DFT results

With r²SCAN, we obtain for TiNb6Au in Amm2 an optical absorption per unit volume of a small spherical particle in water between 400 and 700 nm of 13 μm²/μm³ and an optical absorption per unit volume of a small spherical particle in water between 700 and 1350 nm of 3.3 μm²/μm³. Calculations on YPdGe2 in Immm with r²SCAN yield an optical absorption per unit volume of a small spherical particle in water between 400 and 700 nm of 15 μm²/μm³ and an optical absorption per unit volume of a small spherical particle in water between 700 and 1350 nm of 5.7 μm²/μm³.